Q: What does PBEsol give for tetragonal AgAuIn₂Te₄ (space group I-4, no. 82)?
A: The theoretical band gap is 0.0 eV.

Q: What does r2SCAN give for Co7Al (space group Fm-3m) (+2.25% biaxial strain in the (001) plane)?
A: The theoretical band gap is 0.0 eV.

Task: estimate the PBEsol result for tetragonal Mn₂IrCo₂PdGa₂ (space group P-4m2, no. 115) ((001)-plane biaxial strain: +1.2%).
Answer: theoretical band gap 0.0 eV

Q: What does r2SCAN give for orthorhombic ordered Hf₀.₅Ti₀.₅Si₂ (space group F222, no. 22) (under biaxial strain of +2.4% in the (001) plane, other dimensions fixed)?
A: The theoretical band gap is 0.0 eV.

Task: estimate the r2SCAN+rVV10 result for trigonal GeGa₄STe₆ (space group P-3m1, no. 164) (at the lattice parameters of GeIn₄STe₆).
Answer: theoretical band gap 0.0 eV

Q: What does B3LYP give for orthorhombic BaSn₂ (space group Pnma, no. 62)?
A: The theoretical band gap is 0.9 eV.

Task: estimate the HSE06 result for cubic ordered Ta₀.₅Nb₀.₅W₀.₅Mo₀.₅ (space group F-43m, no. 216).
Answer: theoretical band gap 0.0 eV

Task: estimate the optB88-vdW result for orthorhombic indium tantalate (space group Cmcm, no. 63) (under biaxial strain of -2.4% in the (001) plane, other dimensions fixed).
Answer: theoretical band gap 2.8 eV

Q: What does rSCAN give for Rb2SBr4 (space group I4/mmm)?
A: The theoretical band gap is 2.2 eV.

Task: estimate the HSE06 result for orthorhombic Ti₂Mo₅Co (space group Pmmm, no. 47) ([100] axis strained by +3%, remaining dimensions unchanged).
Answer: theoretical band gap 0.0 eV

Task: estimate the GW (G0W0@PBE) result for scheelite calcium tungsten oxide (-3% axial strain in the [001] direction).
Answer: theoretical band gap 6.0 eV

Task: estimate the r2SCAN+SOC result for orthorhombic Nb₂RuIrO₈ (space group Imm2, no. 44) (remark: doubtful: the gap is so narrow that the bands may be crossed or inverted).
Answer: theoretical band gap 0.0 eV

Task: estimate the PBEsol+DMFT result for monoclinic MnPdPt₂Ni₂ (space group P2/m, no. 10) (at the lattice parameters of MnFePt₂Ni₂).
Answer: theoretical band gap 0.0 eV

Q: What does PBEsol give for monoclinic ordered Y₂S₀.₅Te₂.₅ (space group C2/m, no. 12)?
A: The theoretical band gap is 0.0 eV.

Q: What does optPBE-vdW give for cubic Ru₂NiAl (space group Fm-3m, no. 225) ((001)-plane biaxial strain: -1%)?
A: The theoretical band gap is 0.0 eV.

Task: estimate the HSE06 result for Nb3Ru (space group Pm-3n) (-0.5% uniaxial strain along [111]).
Answer: theoretical band gap 0.0 eV

Q: What does r2SCAN give for cubic Mg₂RuH₆ (space group Fm-3m, no. 225) (under 6 GPa)?
A: The theoretical band gap is 3.6 eV.

Task: estimate the HSE06 result for monoclinic LaV₂O₆ (space group C2/m, no. 12) ((010)-plane biaxial strain: +3%).
Answer: theoretical band gap 0.0 eV

Q: What does SOGGA give for tetragonal PdTl₆ (space group P4/mmm, no. 123) (at the lattice parameters of PdIn₆)?
A: The theoretical band gap is 0.0 eV.

Task: estimate the optB88-vdW result for B2 W₀.₅Mo₀.₅ ((001)-plane biaxial strain: -1%).
Answer: theoretical band gap 0.0 eV

Q: What does evGW0@PBEsol give for B8N2AsP3Sb2 (space group C2)?
A: The theoretical band gap is 1.8 eV.

Q: What does r2SCAN+SOC give for hexagonal Sr₂PtCu (space group P6₃/mmc, no. 194)?
A: The theoretical band gap is 0.0 eV.

Task: estimate the HSE06 result for BaLaAgSe3 (space group P21/m).
Answer: theoretical band gap 1.9 eV

Task: estimate the OFR2 result for orthorhombic Ag₂ZnAlTe₄ (space group Fmm2, no. 42).
Answer: theoretical band gap 0.0 eV

Q: What does LDA (VWN) give for AgAlGeSe4 (space group I-4)?
A: The theoretical band gap is 1.2 eV.
In the lab, AgAlGeSe4 (phase not stated) shows an optical gap of 2.02 eV (298 K).

Task: estimate the HSE06 result for orthorhombic Fe₃Co₂PtNi₂ (space group Fmmm, no. 69) (remark: doubtful: the cell isn't fully relaxed).
Answer: theoretical band gap 0.0 eV

Task: estimate the evGW@r2SCAN result for cassiterite (stannic oxide) (remark: doubtful: differences from other cells or methods may come from unequal k-meshes, smearings or other settings).
Answer: theoretical band gap 3.6 eV
Experimentally, SnO2 (P42/mnm) has a band gap of 3.6 eV (bulk).

Q: What does evGW0@r2SCAN give for monoclinic C₂H₄N₂Se₂ (space group P2₁/c, no. 14)?
A: The theoretical band gap is 3.9 eV.

Task: estimate the HISS result for LaRuIrAsP (space group C222).
Answer: theoretical band gap 0.0 eV

Task: estimate the HISS result for LiMgPdSn-type CrFeCoGe.
Answer: theoretical band gap 0.0 eV

Q: What does PBE0@PBE give for SnMg2F6 (space group P-62m) (+1% uniaxial strain along [0001])?
A: The theoretical band gap is 6.0 eV.

Q: What does PBEsol give for tetragonal ordered Mg₀.₄Hg₀.₄Zn₀.₂Te (space group I-4m2, no. 119) (under biaxial strain of +2% in the (001) plane, other dimensions fixed)?
A: The theoretical band gap is 0.4 eV.